Crystal  Symmetry  System  Functional  Remark  Result
MgAuGa  Pnma  -  r²SCAN  -  net magnetic moment 0.00 μB/atom
Dy4Pd5Bi4  P-43m  -  r²SCAN  -  density 10.98 g/cm³; energy above competing phases 66 meV/atom; states at Fermi level 0.11 per eV per atom
TiO(C2O4)  Imm2  -  r2SCAN+D4  -  static dielectric constant 9.0
Mg2CoCuAl4  Amm2  -  r²SCAN  -  calculated band gap 0.00 eV
TiPdSb  F-43m  -  PBE  -  formation energy -0.48 eV/atom
Sr2As  I4/mmm  -  r²SCAN  only rough, in a semimetal  ratio of the second-greatest to the greatest of the three principal plasma energies 1
Sr3Al2As4  C2/c  -  HSE06  -  calculated band gap 1.78 eV
ZnAlSbSe  Pmn21  -  r²SCAN  -  mean electron effective mass 0.14 m_e
PbBeF4  I41/a  temperature: 300  PBEsol  -  lattice thermal conductivity in its best direction at 300 K by the Boltzmann equation in PBEsol 1.42 W/(m K); mean lattice thermal conductivity with one isotope of each element at 300 K by the Boltzmann equation in PBEsol 1.30 W/(m K); share of the heat-carrying phonons' scattering that is by four-phonon collisions at 300 K by the Boltzmann equation in PBEsol 18 %; free path beyond which half of the heat is carried at 300 K by the Boltzmann equation in PBEsol 3.5 nm
Ba2ZnO2Br2  C2/m  -  HSE06, on the structure from r2SCAN+rVV10  -  electronic permittivity in HSE06 3.46
LaIn3O6  R-3  -  r²SCAN  -  formation energy -2.25 eV/atom
ScZrTc4  P63mc  -  r²SCAN  -  volume 16.9 Å³/atom